optB88-vdW predicts that MgPb3 [P-6m2] has a density of states within about 0.2 eV of the Fermi level of 0.482 states/eV per atom and a mean Fermi velocity of 10.81 10⁵ m/s. HSEsol predicts that a Ga atom occupying a Hf lattice site (site 1 of 2) in HfSeS [P3m1, trigonal] (1 in 8) has a calculated widest gap near the Fermi level of 0.483 eV and a calculated gap between filled and empty levels of 0.000 eV. PBE predicts that RuCoNiCu(100) [I-4m2, tetragonal] (3.6 Å film) has an electron affinity of 4.74 eV. PBE predicts that HfZrVTiO8 [Cmm2] has a density of 5.830 g/cm³, a mean distance to the nearest neighbour of 1.930 Å, a lattice constant a of 6.592 Å, a lattice constant b of 6.766 Å, a lattice constant c of 6.342 Å and a mean distance from Zr to its 6 nearest neighbours of 2.103 Å. optB88-vdW predicts that a neutral Ti vacancy (site 1 of 2) in TaTi<sub>3</sub>Se<sub>8</sub> [P-3m1, trigonal] (36-atom cell) has a density of states within about 0.4 eV of the Fermi level of 0.492 states/eV per atom. PET-OMat-S (machine-learned potential) predicts that TiHfCN [P4/mmm] has an elastic constant C44 of 162.4 GPa. r²SCAN gives ordered Ta<sub>0.2</sub>Nb<sub>0.8</sub>N [Amm2, orthorhombic] an energy of formation of -1.38 eV per atom. SevenNet-l3i5 (machine-learned potential) gives TiSiO4 [Pmn21] a bulk modulus of 223 GPa.